Computed values

## HgCd3Te4 [I-42m], In on Cd's site, site 2b at 0 0 0.5, in the growth that favours it most
r2SCAN+rVV10 with HSE06 band edges results
formation energy at the VBM for charge state +1: -0.58 eV
formation energy at the VBM for charge state 0: 0.56 eV